Simulation summary

A neutral V(O) center (next to 2 Fe) in Cu4FeLa4BaO13 [P4/m] (46 atoms per supercell) was studied in PBEsol, where its mean density of states in a window of roughly ±0.4 eV centred on EF equals 0.244 states/eV per atom, its DOS spin polarization near EF equals -25.77 % and its largest local magnetic moment (spin contribution) equals 2.828 μB. Within r²SCAN, an Ag(Au) center in CuAuYMg [F-43m] (1/8 substitution) is found to have a length of lattice vector a of 6.773 angstrom, an average distance from the impurity site to the 8 nearest atoms of 2.955 angstrom and a relative change in mean atomic volume of 0.216 %. Within sX-LDA, Ti2NaCl6 [P-31m] (remark: doubtful) is found to have a calculated widest band gap in the vicinity of the Fermi level of 1.884 eV. A C(P) center (site 2 of 2) in Al6GaP4As3 [Imm2] (1/8 substitution) was studied in r²SCAN, where its energy of substitution equals 2.56 eV. Within r²SCAN, the GaCu2NiSc4(11-20) surface [R-3m] (11.4 Å thick film) is found to have a mean density of states in a window of roughly ±0.2 eV centred on EF of 0.743 states/eV per atom. A Bi(Ge) center (5-fold site) in Pd4La3Ge4 [C2/m] (1/12 substitution) was studied in r²SCAN, where its energy of substitution equals 0.60 eV. An Ir(Cu) center in L12 Cu3Pd [Pm-3m] (1/24 substitution) was studied in r²SCAN, where its mean density of states in a window of roughly ±0.4 eV centred on EF equals 0.406 states/eV per atom. Within r²SCAN, AlNiRu2TiSi [I4mm] is found to have a formation energy from the elements of -0.70 eV atom⁻¹. Within PBEsol, InAu2Mg3 [P4/mmm] is found to have a formation energy from the elements of -0.44 eV atom⁻¹. Within BEEF-vdW, a (0001) thin film of Bi2Ti6N (around 14 Å in thickness, indices relative to the ordered structure's axes, outermost Bi exchanged for Sb) is found to have a magnetization M of 0.17 μB per atom. Within PET-OMAD-S (machine-learned potential), strontium arsenide [P-3m1] is found to have a cell volume per atom of 31.5 Å3/atom. Within PBEsol, the InZn2La4(10-11) surface [R-3m] (8.9 Å thick film) is found to have a surface energy σ of 0.91 J/m2.